Simulation summary

[r2SCAN] SrCaNd2Co4 (Pm): bulk modulus B = 37 GPa